1. CsSnClBr2 (Pmmm): AM05 average volume per atom 37 Å^3/atom